| Compound | Case | Theory | Energy difference ΔE with respect to the unstrained lattice [meV atom⁻¹] | Direction-averaged in-plane stress σip (positive for tension) [GPa] |
|---|---|---|---|---|
| cadmoselite (CdSe) | -1.5% biaxial strain in the (11-20) plane, other dimensions held | vdW-DF2 | 4.525 | -1.347 |